DFT-r2SCAN run on AlAgZr (I4mm) finished: phonon-limited basal-plane resistivity at 300 K = 14.65 micro-ohm cm, c-axis ρe-ph at 300 K = 18.91 micro-ohm cm, total EPC strength λ = 0.237, mean free path le of conduction electrons at 300 K = 11.29 nm
DD-r2SCANH run on Lu2Hf2O7 (C2/m), on the lattice of La2Hf2O7 finished: calculated band gap = 6.65 eV
optB88-vdW run on SrSb (Immm) finished: electronic DOS in a window of about ±0.2 eV centered on the Fermi energy = 0.283 states/eV per atom, mean Fermi speed = 3.976 10⁵ m/s
PET-OMAD-S (machine-learned potential) run on AlZn2Y4Mg (R-3m) finished: E_form = -0.30 eV per atom
r2SCAN+D3(BJ) run on AgCN (R3m) (remark: doubtful: it relaxed to a cell whose proportions differ from the given one's by over 8%) finished: calculated smallest valence-to-conduction band gap at the same k-point = 3.683 eV
HISS run on CuLi4NBrCl (Imm2) finished: calculated band gap = 2.87 eV
DFT-PBEsol run on ZnCuSnSiAs4 (I-4) finished: electronic DOS in a window of about ±0.4 eV centered on the Fermi energy = 0.340 states/eV per atom, Hill-averaged shear modulus GH = 24.75 GPa, Young's modulus E in the Hill approximation = 66.56 GPa, largest normal-mode wavenumber at the simulation cell's Brillouin-zone center = 395.9 cm-1, energy relative to the composition-weighted average of Zn2SnSiAs4 and Cu2SnSiAs4 in their I-42m forms = 12.43 meV/atom, Poisson's ratio (Voigt–Reuss–Hill average) = 0.345
TASK run on Zn7S3Te4 (Imm2) finished: calculated smallest valence-to-conduction band gap at the same k-point = 1.952 eV
DFT-PBEsol run on ZrNH (F-43m) finished: bulk modulus B0 = 204 GPa
DFT-HSE06 run on GaPdZrLi (I-4m2) finished: calculated band gap = 1.12 eV
PET-OMat-S (machine-learned potential) run on Co3CdO4 (R-3m) (remark: not the ground state) finished: bulk modulus B0 = 149 GPa
DFT-HSE06 run on IrTi3Ta2 (R-3m) finished: calculated band gap = 0.00 eV
DFT-HSE06 run on PdIrV (P63/mmc), on the lattice of VIrCo finished: electronic DOS in a window of about ±0.2 eV centered on the Fermi energy = 0.423 states/eV per atom
TASK run on FeLa2KO6 (R-3) finished: maximum local spin moment = 2.851 Bohr magnetons
DFT-PBEsol run on AlIn2ScN4 (P2/m) finished: CBM effective mass = 0.16 m_e
DFT-HSE06 run on Cd4ZnSSe4 (Imm2) finished: calculated band gap = 1.67 eV
r2SCAN+D3(BJ) run on Sb5AsP6 (P31m) finished: V/N = 26.8 Å3/atom
rVV10 run on Ga4Te3Se (Pm) finished: lowest optical phonon frequency at Γ (imaginary shown as negative) = 45.44 cm-1
r2SCAN+D3(BJ)+SOC run on Cd2ZnBeS2Se2 (Pm) finished: E_form = -0.87 eV per atom
DFT-PBEsol run on PtRuSc2 (P4/mmm), +3% biaxial strain in the (100) plane, other dimensions held finished: E_strain = 32.46 meV/atom, mean in-plane stress σ∥ (positive = tensile) = 9.829 GPa
DFT-PBEsol run on MgPbS2 (R-3m) (remark: without LO-TO splitting) finished: highest phonon wavenumber at q = 0 (without LO–TO splitting) = 260 cm-1
rev-vdW-DF2 run on ZrS2 (R-3m), -3% biaxial strain in the (0001) plane finished: V/N = 22.1 Å3/atom
DFT-HSE06 run on LaAgCdSb2 (P3m1), at 1 GPa (remark: without LO-TO splitting) finished: highest phonon wavenumber at q = 0 (without LO–TO splitting) = 145 cm-1
DFT (LDA) run on Hg3As2Br2 (P-1) finished: CBM effective mass = 0.17 m_e
DFT-PBEsol run on MnPdO2 (R-3m) (remark: doubtful) finished: E_form = -1.22 eV per atom
DFT (LDA) run on MgHgTe2 (Pmn21) (remark: doubtful: it includes the strain energy of another functional's geometry) finished: E_form = -0.45 eV per atom
DFT-PBEsol run on Ti2C (Pbcn) finished: V/N = 12.7 Å3/atom
DFT-PBEsol run on RbK3Cs4Te4 (P-43m) finished: CBM effective mass = 0.31 m_e
rigid-ion Morse (force field) run on MgCaO2 (Pmmn), +2.4% biaxial strain in the (001) plane finished: E_strain = 10.31 meV/atom, mean in-plane stress σ∥ (positive = tensile) = 5.691 GPa
DFT-PBEsol run on GaCaPO (P3m1) (remark: without LO-TO splitting) finished: highest phonon wavenumber at q = 0 (without LO–TO splitting) = 537 cm-1
DFT-HSE06 run on TaCa4SbN6 (C2) finished: calculated density = 4.845 g cm⁻³, mean nearest-neighbour distance = 2.112 Å, lattice constant a = 10.43 Å, unit cell dimension b = 6.774 Å, lattice constant c = 6.000 Å, conventional-cell β = 117.8 degrees
SevenNet-0+D3(BJ) (machine-learned potential) run on SnBr2I2 (C2/c) finished: V/N = 39.8 Å3/atom